{"formula": "HfO2(-111) (monoclinic, hydroxylated, 2.3 terminal OH nm⁻² + 2.3 bridging OH nm⁻²)", "case": "C atom (bonded to O and Co, and to O of the surface) of intact adsorbed CoCp(CO)2, coverage 0.76 per nm²", "xc": "r2SCAN on r2SCAN+rVV10 geometries", "remark": "a bond of the surface opens", "net Bader charge of the carbon atom in the ground state [e]": 1.31}
{"formula": "amorphous InGaZnO4 with 6.9 OH per nm²", "case": "O atom (in C3H8AlO2; bonded to C and Al, and to Ga of the surface) of the adsorbed product of the step O-AlMe(OiPr)* + H2O → O-Al(OH)(OiPr)* + CH4 (earlier: AlMe2(OiPr) monomer binds at O-H and loses Me as CH4), coverage 0.86 per nm²", "xc": "HSE06 ΔSCF on r2SCAN+rVV10 geometries", "remark": "its lab check passed, but had no case like this; one small patch, and a learned potential made the glass; the surface is metastable, as it has a lower form; the product may have lower forms", "O 1s XPS binding energy referred to the vacuum level of the surface before adsorption and calibrated to a single measured peak [eV]": 537.12, "O 1s chemical shift referenced to the substrate's own O 1s line [eV]": 2.58}
{"formula": "the product complex of the gas-phase reaction Al(CH3)3 + SiF(OSiH3)3 → Al(CH3)2F + Si(CH3)(OSiH3)3", "case": "singlet; second reactant: a molecular model of a fluoride; surface modeled: silica", "xc": "ωB97X-D3(BJ)", "silicon–carbon distance for the bond that the reaction forms [Å]": 1.83, "silicon-carbon bond order from Mayer analysis for the bond that the reaction forms": 1.26}
{"formula": "gaseous Al(GeH3)Cl2", "case": "name: dichloro(germyl)aluminium", "xc": "binary-encounter-Bethe (BEB) theory on Hartree-Fock orbitals with an ωB97M-V threshold", "remark": "not checked against measurements", "electron collisional ionisation rate coefficient in a Maxwellian plasma with kT_e = 2 eV [m³/s]": 2.7e-16, "electron collisional ionisation rate coefficient in a Maxwellian plasma with kT_e = 3 eV [m³/s]": 2.5e-15, "electron collisional ionisation rate coefficient in a Maxwellian plasma with kT_e = 5 eV [m³/s]": 1.8e-14, "electron collisional ionisation rate coefficient in a Maxwellian plasma with kT_e = 10 eV [m³/s]": 9.7e-14}
{"formula": "conversion of adsorbed cyclo[C(CCH2)CCCHCH] to adsorbed CH2CC(C)CHCHC on NiSi(111) terminated by both Ni and Si", "xc": "r2SCAN+rVV10//rev-vdW-DF2", "remark": "the same calculation in rev-vdW-DF2 missed its lab check; the surface itself rearranges; the barrier may be too low, as DFT didn't follow the whole path; a much lower path may exist", "reaction barrier measured from the adsorbed reactant [eV]": 2.14}
{"formula": "BMe3 adsorbed on bare C54-TiSi2(001)", "case": "coverage 0.64 per nm², intact", "xc": "r2SCAN+rVV10", "remark": "not checked against measurements; the thin slab distorts; the surface is metastable, as it has a lower form; a bond of the surface opens", "adsorption energy (negative if bound) [eV]": -1.05}
{"formula": "neutral Ar atom interacting with a neutral Ba atom in vacuum", "case": "lowest electronic state found, relative to the separate atoms", "xc": "scalar-relativistic LDA", "remark": "not checked against measurements", "pair interaction energy at an interatomic distance of 1.2 Å [eV]": 89.08, "pair interaction energy at an interatomic distance of 1.3 Å [eV]": 62.79, "pair interaction energy at an interatomic distance of 1.4 Å [eV]": 44.98, "pair interaction energy at an interatomic distance of 1.5 Å [eV]": 31.96, "pair interaction energy at an interatomic distance of 1.6 Å [eV]": 22.72, "pair interaction energy at an interatomic distance of 1.8 Å [eV]": 11.51}
{"formula": "CdCl2-type NiI2", "sg": "R-3m", "xc": "rev-vdW-DF2", "remark": "not checked against measurements; open d shells are described poorly without a U", "ΔGf(200 °C) from Ni(s) and I2(g, 1 bar), harmonic approximation [eV per atom]": -0.123, "ΔGf(300 °C) from Ni(s) and I2(g, 1 bar), harmonic approximation [eV per atom]": -0.072, "ΔGf(400 °C) from Ni(s) and I2(g, 1 bar), harmonic approximation [eV per atom]": -0.022}
{"formula": "am-In2O3", "case": "O atom (bonded to 4 In; 2.96 Å from the defect) at an O vacancy (charge 0; the missing O was bonded to 3 In; nearest metals In at 1.7 Å, In at 2.1 Å, In at 2.3 Å, In at 3.3 Å and In at 4.0 Å)", "xc": "r²SCAN", "remark": "not checked against measurements; a learned potential made the glass; the structure isn't a minimum in HSE06; it may ionize in a larger cell; with the core hole its sign may differ", "initial-state O 1s core-level shift (CLS) from the mean O binding energy in the defect-free film [eV]": 0.34, "initial-state O 1s core-level shift (CLS) from the same atom's binding energy in the pristine structure [eV]": 0.37}
{"formula": "loss of I⁻ from GaI3 on gas-phase electron attachment to leave neutral GaI2", "xc": "CCSD(T)//ωB97X-D3(BJ)", "remark": "not checked against measurements", "thermochemical onset at 0 K [eV]": -0.17}
{"formula": "otherwise H-passivated Si(110) surface", "case": "reaction Ge2H6(g) → Ge2H5* + H* (dissociative adsorption) at two bonded surface atoms (bare Si and bare Si), 1.25 nm² cell", "xc": "transition-state theory on r2SCAN+rVV10", "remark": "this method missed its lab check on barriers", "log10 k_ads→TS (k in s⁻¹) at 800 °C": 11.4, "log10 k_ads→TS (k in s⁻¹) at 1000 °C": 11.6}
{"formula": "reaction Co(Me-amd)* → Co(CH3NC(CH2)NCH3)* + H* on Si-terminated CoSi2(111)", "case": "Me-amd: N,N'-dimethylacetamidinate", "xc": "harmonic transition-state theory on rev-vdW-DF2", "remark": "this method missed its lab check on barriers", "log10 of the forward rate constant in s⁻¹ at 200 °C": -3.3, "log10 of the forward rate constant in s⁻¹ at 300 °C": -0.7, "log10 of the forward rate constant in s⁻¹ at 400 °C": 1.1, "300 °C reverse rate constant per site at unit coverages, log10(k/s⁻¹)": 6.8}
{"formula": "the reaction CH3CCH2* → CH3CCH* + H* on Al-terminated γ-TiAl(110)", "xc": "rev-vdW-DF2", "r(C···H) of the scissile bond in the transition structure [Å]": 1.60, "magnitude of the imaginary vibrational wavenumber at the saddle point, slab kept rigid [cm-1]": 870, "net Bader charge of the adsorbate at the transition state [e]": -2.54, "ZPVE correction to the forward barrier height [eV]": -0.14}
{"formula": "cleavage of fluorine from surface-bound Al(C2H5)3F, with Al(C2H5)3 and F both staying adsorbed, on Al3Ta(110) terminated by aluminum", "xc": "rev-vdW-DF2", "remark": "this method puts whole depositions too far uphill", "energy of reaction with all species adsorbed separately [eV]": 0.08}
{"formula": "Ca,W-codoped polar orthorhombic ZrO2 (Pca2₁) with 6.25% Ca and 6.25% W on the cation sites", "case": "stress-free, one quasi-random Zr28Ca2W2O64 cell, single domain, axis 1 the long one and 3 along the polarization as counted from fluorite", "xc": "r²SCAN", "remark": "not checked against measurements", "elastic tensor component C44 [GPa]": 79, "elastic tensor component C55 [GPa]": 71, "elastic tensor component C66 [GPa]": 108}
{"formula": "amorphous SiO2 with 4.1 OH/nm²", "case": "reaction O-H* + Mo(cht)(CO)3 → O-Mo(CO)3(cht·H)* (Mo(cht)(CO)3 = tricarbonyl(cycloheptatriene)molybdenum) at a full inhibitor layer of trimethoxy(propyl)silane (bound by Si(nPr)(OMe)3 + H* → SiC5H13O2* + CH4O; 2.8 per nm²), less one molecule per cell,, 1.45 nm² cell", "xc": "HSE06-D3(BJ)//r2SCAN+rVV10", "remark": "not checked against measurements; an unconfirmed saddle; one patch of a glass that a learned potential made; the slab has a lower form", "apparent activation energy relative to the separated reactants [eV]": 0.63, "reaction barrier from the adsorbed state [eV]": 1.63, "ΔETS = ETS(with inhibitor) − ETS(without inhibitor), best site on each surface [eV]": 0.65}
{"formula": "amorphous mixed oxide of indium, gallium and zinc in the atomic proportions 10:1:1", "case": "H atom (neighbours In at 1.92 Å (which has 5 O), In at 1.98 Å (5 O); nearest O at 2.46 and 2.51 Å) at interstitial H (charge -1; as H on metal; nearest metals In at 1.9 Å, In at 2.0 Å, Ga at 2.8 Å, Ga at 3.0 Å and In at 3.1 Å)", "xc": "LAK on r2SCAN geometries", "remark": "such values missed their lab check, which had only other elements; a learned potential made the glass; usually not the lowest form at this charge", "NQCC C_Q for ²H [MHz]": 0.033, "asymmetry parameter of the nuclear quadrupole interaction": 0.88}
{"formula": "(110) surface of molybdenum with a 2×1 superstructure of oxygen in threefold hollows at half-monolayer coverage", "case": "surface Mo atom (bonded to O and 10 Mo, and to N of the adsorbate; 1.0 Å below the adsorbate-free surface's top heavy atom) beside reacted N2O (split into N2 (on Mo) and O (on Mo)), coverage 0.89 per nm²", "xc": "RPBE ΔSCF on r2SCAN+rVV10 geometries", "remark": "other products may be lower", "Mo 3d5/2 binding energy (referenced to the Fermi level, calibrated to one measured line) [eV]": 228.02, "Mo 3d5/2 chemical shift referenced to the substrate's own Mo 3d5/2 line [eV]": 0.12}
{"formula": "Y2O3 in non-crystalline form", "case": "reaction Y-O + HF → Y-F + H-O of one molecule with one Y-O bond, lowest found in a search over such bonds", "xc": "r2SCAN+rVV10", "remark": "this method missed its lab check on reaction energies; a learned potential made the glass; the search is unsure in glasses with a metal; the attacked bond doesn't fully break", "reaction energy ΔE referenced to the isolated molecule and the bare glass, negative if favorable [eV]": -2.53}
{"formula": "bare (0001) face of ruthenium", "case": "reaction [C6H5N]H* + Ru(EtCp)(NC4H4) → [C6H5N]Ru(NC4H4)* + EtCpH (Ru(EtCp)(NC4H4) = (ethylcyclopentadienyl)(pyrrolyl)ruthenium) at a full inhibitor layer of aniline (bound by aniline → C6H6N* + ½ H2; 1.9 per nm²), 1.57 nm² cell", "xc": "rev-vdW-DF2//r2SCAN+rVV10", "remark": "not checked against measurements; other bonds change too", "reaction energy from the separated reactants to the adsorbed products [eV]": -0.27, "ΔEr for non-interacting reactants going to non-interacting products [eV]": -0.02}
{"formula": "clean TiN(100) vs. a-SiO2 with 4.1 OH/nm²", "case": "initial uptake of (benzene)(1,3-cyclohexadiene)ruthenium after the inhibitor acetylacetone (enol) (100 Pa; a layer with a one-molecule gap in each cell wherever it stays), precursor at 10 Pa", "xc": "transition-state theory on rev-vdW-DF2//r2SCAN+rVV10 (no better than guessing on published processes)", "remark": "this method missed its lab check on sticking probabilities; first steps on ideal surfaces, not a film's selectivity; one patch of a glass that a learned potential made; the limits are for a further step that takes 1 s or no time; the slab has a lower form; this approach missed its lab check on selectivity; uptake on SiO2 may be too low; uptake on TiN(100) is rough", "lower bound on log₁₀(r_TiN(100)/r_SiO2) at 150 °C": -22.1, "lower bound on log₁₀(r_TiN(100)/r_SiO2) at 250 °C": -20.0, "lower bound on log₁₀(r_TiN(100)/r_SiO2) at 350 °C": -18.6, "upper limit of log10 of the uptake rate on TiN(100) over that on SiO2 at 150 °C": -13.9, "upper limit of log10 of the uptake rate on TiN(100) over that on SiO2 at 250 °C": -8.5, "upper limit of log10 of the uptake rate on TiN(100) over that on SiO2 at 350 °C": -4.8}
{"formula": "gas-phase protonolysis TS for Rh(CH2CHCH2)3 + N2H4 → Rh(CH2CHCH2)2(NH2NH) + CH3CHCH2", "case": "singlet path", "xc": "ωB97X-D3(BJ)", "r(H–C) for the bond being formed [Å]": 1.30, "forming-bond H-C Mayer BO": 0.65}
{"formula": "Si4O5N2 on (001) silicon", "case": "Si dangling bond (backed by three Si, a centre of the Pb family) near the interface, 0.9 Å into the Si from interface 1, total charge 0, reaction: Si• + H2 → Si-H + H", "xc": "r²SCAN", "remark": "one path at one site in one model; the released atom ends up bonded, not free; the reactants have a lower arrangement; the same calculation in HSE06 missed its lab check", "forward reaction barrier [eV]": 0.15, "ΔE = E_final − E_initial [eV]": -0.16}
{"formula": "decomposition CHCHCH* → CHCHC* + H* over Ni-terminated δ-Ni2Si(100), indexed with b < a < c", "xc": "harmonic transition-state theory on rev-vdW-DF2", "remark": "this method missed its lab check on barriers", "log10 of the forward rate constant in s⁻¹ at 200 °C": 7.5, "log10 of the forward rate constant in s⁻¹ at 300 °C": 8.5, "log10 of the forward rate constant in s⁻¹ at 400 °C": 9.3, "300 °C reverse rate constant per site at unit coverages, log10(k/s⁻¹)": 9.4}
{"formula": "amorphous HfO2 layer between (001)-oriented TiN electrodes with an additional 5.2 oxygen atoms per square nanometre", "case": "Hf atom (bonded to 6 O at 2.00 to 2.31 Å and 1 F at 2.08 Å; bonded to the added F; 3.2 Å into the amorphous HfO2 from the electrode's outer plane) at interstitial F (2.5 Å into the amorphous HfO2 from the electrode's outer plane) in a stack", "xc": "LAK ΔSCF on r2SCAN geometries", "remark": "atoms' shifts narrowly missed their lab check; one small model of the interface; the stack has a lower, rebuilt form; includes a wider rearrangement of the stack; atoms move off their sites; the frozen core made Hf's shifts 21% too large in test molecules", "change in the same atom's Hf 4f binding energy on introducing the defect [eV]": 0.02}
{"formula": "InGaZnO4 (R3m) with Al on 6.25% of the In sites (7.7×10²⁰ cm⁻³)", "case": "crystal with Ga and Zn in separate layers, periodic array of neutral dopants, at the undoped r2SCAN lattice, no spin-orbit coupling", "xc": "TASK on r2SCAN geometries", "remark": "not checked against measurements", "VBM energy of the doped crystal relative to the pristine VBM, after alignment at the host cores [eV]": 0.006, "spectral weight retained by the valence band edge [%]": 98, "Al character at the top of the valence band [%]": 0.0, "change in CBM energy due to doping, with the host atom cores as reference [eV]": 0.007, "retained spectral weight at the conduction band minimum (CBM) [%]": 100, "projection of the CBM state onto Al [%]": 0.4}
{"formula": "the Si adatom on Si/Y-terminated CrB-type YSi(001)", "case": "ideal cut", "xc": "GGA-PBEsol", "remark": "the same calculation in r2SCAN missed its lab check on pure metals' adatoms; this ideal face wouldn't be stable in equilibrium", "Em (∥ [100]) [eV]": 1.88, "hopping barrier across [100] [eV]": 1.88}
{"formula": "oxygen atom in an interstitial hole at the Σ5 (310)[001] symmetric tilt coincidence-site-lattice boundary in CsCl-structure NiAl", "case": "one solute atom per 0.78 nm²", "xc": "r²SCAN", "remark": "not checked against measurements", "segregation energy of the most favorable segregation site, with respect to an interstitial site in bulk NiAl (negative for binding) [eV]": -2.10}
{"formula": "gaseous GeEtCl", "case": "name: chloro(ethyl)germanium", "xc": "ωB97M-V//ωB97X-D3(BJ)", "remark": "not checked against measurements", "vertical ionization potential [eV]": 8.83, "adiabatic ionisation potential (AIP) [eV]": 8.46, "vertical electron affinity [eV]": 0.80, "adiabatic electron affinity (EA_a) [eV]": 1.03, "first VDE of the corresponding monoanion [eV]": 1.17}
{"formula": "gas-phase reaction ZnMe(iBu) → ZnHMe + Me2C=CH2", "xc": "PBE0-D3(BJ)", "remark": "not checked against measurements", "enthalpy of activation at 298 K (one step) [kJ mol⁻¹]": 172.5, "activation entropy ΔS‡ at T = 298 K and p = 1 bar for a single step [J/(mol K)]": -10}
{"formula": "neutral As atom interacting with a neutral Xe atom in vacuum", "case": "lowest electronic state found, spin-unrestricted", "xc": "scalar-relativistic LDA", "remark": "unlike r2SCAN's", "twice the total spin projection (2S_z) at 0.5 Å": 3, "twice the total spin projection (2S_z) at 2.6 Å": 1}
{"formula": "bare GaAs(110)", "case": "reaction MoO2Cl2 → MoO2Cl* + Cl* (dissociative adsorption), 1.35 nm² cell", "xc": "rev-vdW-DF2//r2SCAN+rVV10", "remark": "not checked against measurements", "adsorption energy before reaction, E(adsorbed) − E(separated) [eV]": -1.21, "overall reaction energy, from the separated reactants to the product [eV]": -1.51}